Computed values

Compound  Space group  Case  Theory  Remark  Result
orthorhombic nickel germanide  -  uniaxial strain ε = -3% along [010]  r²SCAN  doubtful  E<sub>strain</sub> 3.090 meV/atom
orthorhombic ZnHg<sub>3</sub>S<sub>2</sub>Te<sub>2</sub>  Pmm2  (001) in-plane biaxial strain of +2.4%, no out-of-plane cell relaxation  r2SCAN+D3(BJ)  -  E<sub>strain</sub> 11.01 meV/atom; avg. in-plane stress (+ = tension) 2.468 GPa
GaAl3PAs3  Amm2  -1.5% biaxial strain in the (001) plane  r²SCAN  -  E<sub>strain</sub> 4.137 meV/atom; avg. in-plane stress (+ = tension) -1.995 GPa
D022 Pd<sub>3</sub>V  -  +1.5% [100]/[001] shear strain  MEAM (force field)  -  E<sub>strain</sub> 1.017 meV/atom; shear stress τ 1.497 GPa
orthorhombic ordered Ge<sub>0.25</sub>Si<sub>0.75</sub>  Pmma  uniaxial strain ε = +2% along [100]  SevenNet-l3i5 (machine-learned potential)  -  E<sub>strain</sub> 3.123 meV/atom; uniaxial stress (tension positive) 2.355 GPa
orthorhombic B<sub>2</sub>NP  Pmc2<sub>1</sub>  (001) in-plane biaxial strain of +3.6%, no out-of-plane cell relaxation  rSCAN  -  E<sub>strain</sub> 40.83 meV/atom; avg. in-plane stress (+ = tension) 19.71 GPa
trigonal GeSb<sub>4</sub>Se<sub>7</sub>  P-3m1  +1.5% [1-100]/[0001] shear strain  rVV10  -  E<sub>strain</sub> 0.549 meV/atom; shear stress τ 0.433 GPa
monoclinic BiSbSeTe<sub>2</sub>  P2/m  uniaxially strained by +1.5% along [010], zero transverse strain  PET-OMAD-S+D3(BJ) (machine-learned potential)  -  E<sub>strain</sub> 1.482 meV/atom; uniaxial stress (tension positive) 1.067 GPa
trigonal Ge<sub>2</sub>Sn<sub>4</sub>Se<sub>5</sub>Te  P3m1  -1.5% (11-20) biaxial strain  optB88-vdW  -  E<sub>strain</sub> 3.136 meV/atom; avg. in-plane stress (+ = tension) -1.211 GPa
tetragonal ZnBeSe<sub>2</sub>  P-4m2  uniaxially strained by +2% along [001], zero transverse strain  SOGGA  -  E<sub>strain</sub> 2.430 meV/atom; uniaxial stress (tension positive) 2.148 GPa
Ga2Al3O8  C2/m  -1% biaxial strain in the (010) plane  SevenNet-0 (machine-learned potential)  -  E<sub>strain</sub> 1.918 meV/atom; avg. in-plane stress (+ = tension) -3.053 GPa
InAlP2  P-4m2  -1.5% biaxial strain in the (100) plane  LDA  -  E<sub>strain</sub> 4.910 meV/atom; avg. in-plane stress (+ = tension) -2.366 GPa
rhombohedral Zn<sub>2</sub>Cd<sub>3</sub>Se<sub>2</sub>Te<sub>3</sub>  R3m  +1.5% (0001) biaxial strain  PET-OMat-S (machine-learned potential)  -  E<sub>strain</sub> 3.260 meV/atom; avg. in-plane stress (+ = tension) 1.115 GPa
HfSiC2  Pmc21  -2.4% biaxial strain in the (001) plane  PBEsol  -  E<sub>strain</sub> 15.51 meV/atom; avg. in-plane stress (+ = tension) -7.876 GPa
rhombohedral ordered Cd<sub>0.25</sub>Zn<sub>0.75</sub>Se  R3m  +2.4% (11-20) biaxial strain  r²SCAN  -  E<sub>strain</sub> 9.524 meV/atom; avg. in-plane stress (+ = tension) 2.590 GPa
rhombohedral Al<sub>3</sub>InPSb<sub>3</sub>  R3m  uniaxial strain ε = -3% along [11-20]  PBEsol  -  E<sub>strain</sub> 6.610 meV/atom; uniaxial stress (tension positive) -2.536 GPa
cinnabar (mercuric sulfide)  -  uniaxially strained by +1.5% along [0001], zero transverse strain  rev-vdW-DF2  -  E<sub>strain</sub> 0.683 meV/atom; uniaxial stress (tension positive) 0.673 GPa
full-Heusler SnCo<sub>2</sub>Mn  -  +1.12% [110]/[001] shear strain  PET-OMat-S (machine-learned potential)  -  E<sub>strain</sub> 0.592 meV/atom; shear stress τ 1.247 GPa
tetragonal PbAg<sub>2</sub>SrS<sub>4</sub>  I-42m  uniaxial strain ε = -0.75% along [100]  PET-MAD-S 1.6 (machine-learned potential)  -  E<sub>strain</sub> 0.372 meV/atom; uniaxial stress (tension positive) -0.657 GPa
Sr3Ca3SnS8  R-3m  +3% uniaxial strain along [11-20], other dimensions held  PBEsol  -  E<sub>strain</sub> 5.966 meV/atom; uniaxial stress (tension positive) 2.425 GPa
magnesiocoulsonite (V<sub>2</sub>MgO<sub>4</sub>)  -  (001) in-plane biaxial strain of +3%, no out-of-plane cell relaxation  MACE-MPA-0 (machine-learned potential)  not the ground state  E<sub>strain</sub> 20.95 meV/atom; avg. in-plane stress (+ = tension) 9.210 GPa
stannite copper zinc tin sulfide  -  uniaxial strain ε = +1.5% along [100]  r2SCAN+D3(BJ)-ATM  -  E<sub>strain</sub> 0.720 meV/atom; uniaxial stress (tension positive) 0.800 GPa
rhombohedral MgLiH<sub>3</sub>  R3c  +0.75% [11-20]/[1-100] shear strain  PBEsol  -  E<sub>strain</sub> 0.052 meV/atom; shear stress τ 0.243 GPa
zinc-blende gallium(III) nitride  F-43m  +1.2% (110) biaxial strain  PBEsol  -  E<sub>strain</sub> 3.982 meV/atom; avg. in-plane stress (+ = tension) 4.757 GPa